Compound; Space group; System; Method; Remark; Result
trigonal CdHgTe2; P3m1; under biaxial strain of -2% in the (0001) plane; Stillinger-Weber (force field); -; cell volume per atom 33.0 Å³ per atom
rhombohedral AuCl6Li5; R3; uniaxial strain ∥ [0001]: +2.4%; PBE; -; strain averaged over the two transverse directions -0.876 %
monoclinic PtS4Zr; P2/m; lattice parameters set to TiPtS4 values; PBE+D3(BJ); without LO-TO splitting; highest Γ-point phonon frequency 365 cm-1
orthorhombic AsNb2P; Imm2; uniaxial strain ∥ [010]: -1.5%; PBEsol; -; cell volume per atom 16.3 Å³ per atom